* LaIr2Zn2 (space group P4/mmm): r2SCAN E_f -0.57 eV per atom